When MoTiB₃ in Cmcm is calculated with SevenNet-0 (machine-learned potential), the VRH shear modulus G is 81.37 GPa and the Hill Young's modulus EH is 222.1 GPa. We ran DFT (PBEsol) on ordered Cd₀.₅Hg₀.₅Te in P4̄m2 and found that its VRH shear modulus G is 13.95 GPa, its Hill Young's modulus EH is 37.66 GPa, its C11 is 64.53 GPa, its C12 is 24.61 GPa, its C13 is 36.14 GPa and its C33 is 52.28 GPa. When MnFePtNi in Pmmm is calculated with MACE-MPA-0 (machine-learned potential), the VRH shear modulus G is 89.67 GPa and the Hill Young's modulus EH is 231.2 GPa. When Cd2Ta2O7 in Fd-3m is calculated with MACE-MPA-0 (machine-learned potential), the VRH shear modulus G is 84.15 GPa, the Hill Young's modulus EH is 215.6 GPa, the C11 is 268.8 GPa, the C12 is 112.0 GPa, the C44 is 88.22 GPa and the polycrystalline Poisson's ratio ν (Hill average) is 0.281.